Calculated properties

With GGA-PBEsol, we obtain for InAl4PAs4 (space group R3m) (uniaxial strain ∥ [0001]: +1.5%) (remark: doubtful) a static dielectric constant ε0 of 12.
With r²SCAN, we obtain for BaCaBeSb2 (space group Cmc21) (+1.6% biaxial strain in the (100) plane) a lowest q = 0 optical phonon frequency ν_opt (minus sign if imaginary) of 53.97 1/cm.
With LDA, we obtain for HgSnSe (space group Cmme) (biaxially strained by +1% in the (001) plane) a lowest q = 0 optical phonon frequency ν_opt (minus sign if imaginary) of -43.23 1/cm.
Calculations on HfNbCr4 (space group F-43m) with MACE-MPA-0 (machine-learned potential) (remark: without LO-TO splitting) yield an ω_max(Γ) of 299 1/cm.